Computed values

Within GGA-PBEsol, H diffusion along the (20-21)[1-210] symmetric tilt grain boundary in hcp Ru (remark: the same calculation in r2SCAN missed its lab check) is found to have a segregation energy from its most stable site in bulk Ru (negative if bound) of -0.26 eV.